{"compound": "HfO2", "space_group": "Pca21", "system": "N on O's site, in its lowest form at each charge", "method": "DD-r²SCAN", "remark": "not checked against measurements", "relaxation volume (charge +1, Fermi level at the valence band top) [Å³]": 4.6, "relaxation volume (charge +1, Fermi level at the conduction band bottom) [Å³]": 6.4, "slope of the formation energy with tensile biaxial strain in the (001) plane (charge +1, Fermi level at the valence band top) [meV/%]": -44, "slope of the formation energy with tensile strain under uniaxial stress along [100] (charge +1, Fermi level at the valence band top) [meV/%]": 28}
{"compound": "4H-SiC", "space_group": "P63mc", "system": "P on Si's site next to interstitial O, in its lowest form at each charge", "method": "HSE06 hybrid DFT", "remark": "not checked against measurements", "relaxation volume (charge +1, Fermi level at the valence band top) [Å³]": 7.1, "relaxation volume (charge +1, Fermi level at the conduction band bottom) [Å³]": 7.5, "slope of the formation energy with tensile biaxial strain in the (001) plane (charge +1, Fermi level at the valence band top) [meV/%]": -19, "slope of the formation energy with tensile strain under uniaxial stress along [100] (charge +1, Fermi level at the valence band top, minimum over orientations) [meV/%]": -30, "slope of the formation energy with tensile strain under uniaxial stress along [100] (charge +1, Fermi level at the valence band top, maximum over orientations) [meV/%]": 24}